formula; symmetry; case; functional; remark; result
Mg2ZnCd2O5; Imm2; -; r2SCAN+rVV10; -; atomic volume 13.3 A^3/atom
RbLa2TlSe4; P-6m2; on the lattice of RbY2TlSe4; PBEsol; -; ε(0) 14.0
RbCu3SSe; P3m1, no. 156; -; r2SCAN; -; directionally averaged hole effective mass (harmonic mean) 0.622 m_0
InGaAlN3; P63mc; -; r2SCAN; -; "lowest Γ-point phonon frequency excluding acoustic modes (imaginary reported as negative) 56.83 cm^-1; mean electronic dielectric constant ε∞ 5.684; static refractive index n(0) averaged over directions 2.384"
Sn3STe3Se2; P1, no. 1; -; HISS; -; density of states within about 0.2 eV of the Fermi energy 0.321 states/eV per atom
CaZnGe; F-43m, no. 216; -; PBEsol; -; lowest Γ-point phonon frequency excluding acoustic modes (imaginary reported as negative) 169.5 cm^-1
Cs2SrGe2Se2S2; C2/m, no. 12; -; r2SCAN; without LO-TO splitting; ω_max(Γ) 314 cm^-1
selenium dioxide; Pmc21, no. 26; ε = +3% along [010], all other strain components zero; r2SCAN+D3(BJ); without LO-TO splitting; ω_max(Γ) 933 cm^-1